Simulation summary

compound & symmetry & system & functional & remark & result \\
\hline
Cu2InSe2S & Cc & (010) facet, 17.6 Å film & DFT-HSE06 & - & vacuum work function 5.99 eV \\
V8W & I4/mmm & chromium atom occupying a vanadium lattice site (14-fold site), 1 in 24 & HSEsol & - & density of states within about 0.4 eV of the Fermi energy 0.994 states/eV per atom \\
InGa4As2Sb3 & R3m & (11-20) facet, 6.4 Å film & DFT-PBEsol & doubtful: the gap is so narrow that the bands may be crossed or inverted & calculated VBM–CBM gap 0.10 eV \\
AuPd2InSn2 & P-3m1 & (11-20) surface, 9.1 Å film & DFT-HSE06 & - & density of states within about 0.2 eV of the Fermi energy 0.357 states/eV per atom \\
Ni8Sn2Sb & Immm & (001) facet, 5.5 Å film & N12 & doubtful: it includes the strain energy of another functional's geometry & γ_surf 1.90 J/m^2 \\
Sr3Al2As4 & C2/m & - & DFT-r2SCAN & - & effective mass of electrons 0.34 m_0 \\
Ba8La & I4/mmm & neutral Ba vacancy (next to 10 Ba and 2 La), 27-atom cell, La-rich & WC & doubtful: it includes the strain energy of another functional's geometry & formation energy E_f 2.14 eV \\
Zn6S2Se3Te & Cm & Sb substituting for Se (site 2 of 3), 1 in 9 & DFT (LDA) & doubtful: it includes the strain energy of another functional's geometry & substitutional energy 2.43 eV \\